First-principles data

Calculations on the Ag<sub>8</sub>In<sub>3</sub> (110) surface in #12 (11.2 Å thick film) with DFT (LDA) yield an average DOS within approximately ±0.2 eV of the Fermi level of 0.309 states/eV per atom.
Calculations on Na substituting for Ca in Ca2Zn3InGa4 in C222 (1 in 6) with DFT-r2SCAN yield a lattice parameter along the a axis of 5.941 Å, a b-axis lattice constant of 5.960 Å, a c-axis length of 11.20 Å, an average distance from the dopant site to its 16 nearest neighbors of 3.362 Å and a ΔV<sub>atom</sub>/V<sub>atom</sub> of 0.200 %.
Calculations on the VSnO<sub>4</sub> (100) surface in #109 (9.8 Å thick film) with DFT-r2SCAN yield a calculated energy band gap of 0.00 eV.
Calculations on Va<sub>Pd</sub><sup>×</sup> in Rh<sub>2</sub>PdZn<sub>9</sub> in #123 (48-atom supercell, referenced to the pure elements) with DFT-PBEsol yield a formation energy of 1.39 eV.